* gas-phase dissociative ionization e⁻ + InMe(OtBu) → In(OtBu)⁺ + CH3 + 2 e⁻: ωB97M-V//ωB97X-D3(BJ) (remark: not checked against measurements) Eth (thermochemical, 0 K) 8.83 eV
* dissociative electron attachment to gas-phase GeClBr3 yielding Br⁻ and GeClBr2: B2GP-PLYP-D3(BJ)//ωB97X-D3(BJ) (remark: not checked against measurements) Eth (thermochemical, 0 K) -0.13 eV
* gas-phase dissociative ionization e⁻ + ZnCl(NMe2) → ZnCl⁺ + NMe2 + 2 e⁻: ωB97M-V//ωB97X-D3(BJ) (remark: not checked against measurements) Eth (thermochemical, 0 K) 11.70 eV
* gas-phase dissociative ionization e⁻ + Htriaz → (CH3)2CHNHNNC(CH3)2⁺ + H + 2 e⁻, parent molecule: 1,3-diisopropyltriazene: PBE0-D3(BJ)//ωB97X-D3(BJ) Eth (thermochemical, 0 K) 9.15 eV
* the gas-phase dissociative ionization e⁻ + WClBr2 → WBr2 + Cl⁺ + 2 e⁻: B2GP-PLYP-D3(BJ)//ωB97X-D3(BJ) (remark: not checked against measurements) Eth (thermochemical, 0 K) 17.39 eV
* YF + O⁺ + 2e⁻ channel in the electron ionization of gas-phase YOF: PBE0-D3(BJ)//ωB97X-D3(BJ) (remark: not checked against measurements) Eth (thermochemical, 0 K) 20.06 eV
* gas-phase dissociative ionization e⁻ + AlF3(NCMe) → AlF3⁺ + MeCN + 2 e⁻, NCMe: acetonitrile: ωB97M-V//ωB97X-D3(BJ) (remark: not checked against measurements; unsure, as CCSD(T) disagrees) Eth (thermochemical, 0 K) 15.49 eV
* the gas-phase ion-pair formation e⁻ + BMe2 → BMe⁺ + CH3⁻ + e⁻: B2GP-PLYP-D3(BJ)//ωB97X-D3(BJ) (remark: not checked against measurements) Eth (thermochemical, 0 K) 11.88 eV
* the gas-phase dissociative ionization e⁻ + n-C3F7OCF=CF2 → CF2CFOCF2CF2⁺ (rearranged) + CF3 + 2 e⁻, parent molecule: perfluoro(propyl vinyl ether): B2GP-PLYP-D3(BJ)//ωB97X-D3(BJ) (remark: this method's mean absolute error is over its lab check's limit) Eth (thermochemical, 0 K) 11.99 eV
* gas-phase dissociative electron attachment e⁻ + MoO2Cl(OMe) → MoO2(OMe) + Cl⁻: PBE0-D3(BJ)//ωB97X-D3(BJ) (remark: not checked against measurements) Eth (thermochemical, 0 K) 0.77 eV
* gas-phase dissociative electron attachment e⁻ + NiCpF → NiF + Cp⁻: ωB97M-V//ωB97X-D3(BJ) (remark: not checked against measurements) Eth (thermochemical, 0 K) 1.78 eV
* dissociative attachment process e + TaCl2I → I + TaCl2⁻ in the gas phase: ωB97M-V//ωB97X-D3(BJ) (remark: not checked against measurements; a ground state's spin is unsure) Eth (thermochemical, 0 K) 1.58 eV